Computed values

Calculations on an In atom (with a share of the trapped electrons; neighbours O at 2.17, 2.20, 2.22 and 2.25 Å; nearest metal In at 2.84 Å; 2.03 Å from the defect) at an O vacancy (charge 0; the missing O was bonded to 2 In, 1 Ga and 1 Zn; nearest metals In at 2.0 Å, In at 2.1 Å, Ga at 2.4 Å, Zn at 2.4 Å and In at 3.2 Å) in amorphous InGaZnO₄ with LAK ΔSCF on r²SCAN geometries (remark: not checked against measurements; a learned potential made the glass) yield a core-electron binding energy shift ΔCEBE of In 3d from the In mean in the defect-free film of -0.28 eV.